{"formula": "monoclinic HfO2", "sg": "P21/c", "case": "S on O's site next to Ta on Hf's site, charge 0, spin 1/2, on the O site with 3 Hf at a mean 2.08 Å, about C1 symmetry, nucleus: O with 2 Hf at 2.06 to 2.08 Å and 1 Ta at 2.10 Å, 2.1 Å from the atom with the most spin", "xc": "r²SCAN on HSE06 geometries", "net spin on the atom (in its Voronoi cell) [electrons]": 0.046}
{"formula": "4H-SiC", "case": "nearest-neighbor Be_Si–B_C pair, 4H polytype, charge -2, spin 1/2, on the hexagonal site of Si and the quasi-cubic site of C, about Cs symmetry, nucleus: C with 3 Si at 1.84 to 1.85 Å and 1 Be at 1.85 Å, 3.11 Å from the atom with the most spin, mean of 2 alike", "xc": "r²SCAN on HSE06 geometries", "net spin on the atom (in its Voronoi cell) [electrons]": 0.037}
{"formula": "A-La2O3", "case": "Ni_La defect, charge -1, spin 1, about C3v symmetry, nucleus: La with 7 O at 2.35 to 2.82 Å, 5.38 Å from the atom with the most spin", "xc": "HSE", "net spin on the atom (in its Voronoi cell) [electrons]": 0.002}
{"formula": "diamond cubic Si", "case": "nearest-neighbor Te_Si–Sn_Si pair, charge +1, spin 1/2, about C3v symmetry, nucleus: Si with 3 Si at 2.33 to 2.34 Å and 1 Te at 2.63 Å, with the most spin, mean of 3 alike", "xc": "r²SCAN on HSE06 geometries", "remark": "probably depends on the cell's size", "net spin on the atom (in its Voronoi cell) [electrons]": 0.098}
{"formula": "α-Al2O3", "case": "nearest-neighbor N_O–F_O pair, charge -1, spin 1/2, about C1 symmetry, nucleus: O with 4 Al at 1.86 to 1.90 Å, 1.87 Å from the atom with the most spin", "xc": "r²SCAN on HSE06 geometries", "remark": "this charge is never the stable one", "net spin on the atom (in its Voronoi cell) [electrons]": 0.059}
{"formula": "HfZrO4", "sg": "Pc", "case": "W on Hf's site, polar orthorhombic phase, Hf and Zr in alternate (001) planes, charge -2, spin 1, about C1 symmetry, nucleus: Zr with 7 O at 2.04 to 2.27 Å, 3.42 Å from the atom with the most spin", "xc": "r²SCAN on HSE06 geometries", "remark": "this charge is never the stable one", "net spin on the atom (in its Voronoi cell) [electrons]": 0.012}